| Compound | Symmetry | System | Functional | Energy difference ΔE with respect to the unstrained lattice [meV/atom] | Average of the two in-plane principal stresses (tension taken as positive) [GPa] |
|---|---|---|---|---|---|
| ZrPtGe | F-43m | +2% biaxial strain in the (111) plane | GGA-PBE | 12.11 | 4.929 |